crystal & symmetry & method & volume [Å³ per atom] \\
\hline
NbRu5 & Cmmm & HSE06 & 14 \\
Cs2Hg3Hf2S8 & P-1 & PBEsol & 28 \\